Task: estimate the LDA result for the (11-20) facet of ordered ZnS0.5Se0.5 in R3m, rhombohedral (5.9 Å slab).
Answer: electron affinity 3.64 eV

Task: estimate the PBEsol result for Pd replacing Ru (Pd(Ru)) in RuNiAl2 in P4/mmm, tetragonal (25% Pd doping).
Answer: density of states within about 0.4 eV of the Fermi level 0.335 states/eV per atom